First-principles data

With HSE06+D3, we obtain for CS2 [P42/mnm] (at 4.5 GPa) a lowest optical phonon at the zone centre (negative if imaginary) of 82.72 cm⁻¹.

With PBEsol, we obtain for GaPdRhNi [F4̄3m] (-2% isotropic strain within the (001) plane) a density of 10.81 g/cm³, a mean distance to the nearest neighbour of 2.566 Å, a shortest distance from Pd to its first shell of neighbours of 2.566 Å, a longest distance from Pd to its first shell of neighbours of 2.566 Å and a strain normal to the (001) plane of 3.805 %.

With PET-OMAD-S (machine-learned potential), we obtain for In₂Al₄P₃Bi₃ [P3m1] an elastic constant C44 of 17.29 GPa, a Poisson's ratio (Hill average) of 0.343, a longitudinal speed of sound in a polycrystal of 3.801 km/s, a transverse speed of sound in a polycrystal of 1.857 km/s and an elastic Debye temperature of 206.3 K.

Calculations on Cr2Fe5Pd3 [P2/m] (+3.38% shear strain between [001] and [010]) with r²SCAN (remark: doubtful: the cells may be in different spin or electronic states, so their differences needn't come from the stated change) yield a mean distance to the nearest neighbour of 2.573 Å, a shortest distance from Cr to its first shell of neighbours of 2.509 Å and a longest distance from Cr to its first shell of neighbours of 2.751 Å.

With PBEsol, we obtain for NbSr₂N₃ [C2/c] (+1% isotropic strain within the (001) plane) (remark: doubtful) a mean electron effective mass of 1.04 electron masses.

With PET-OMat-S (machine-learned potential), we obtain for double perovskite barium manganese tungstate (remark: not the ground state) a shear modulus (Hill average) of 61.40 GPa, a Young's modulus (Hill average) of 157.3 GPa, an elastic constant C11 of 183.3 GPa, an elastic constant C12 of 87.84 GPa, an elastic constant C44 of 72.66 GPa and a Poisson's ratio (Hill average) of 0.281.

With r²SCAN, we obtain for TlAuPd₂ [P4₂/mmc] (remark: doubtful) an energy relative to the Fm-3m order of 29.76 meV/atom.

With SevenNet-0 (machine-learned potential), we obtain for ordered CsHgBrI₁.₅Cl₀.₅ [Pm] (uniaxially strained by -0.8% along [001]) (remark: doubtful: it relaxed to a cell whose proportions differ from the given one's by over 8%) an energy relative to the unstrained cell of 0.031 meV/atom and a uniaxial stress, positive in tension of -0.024 GPa.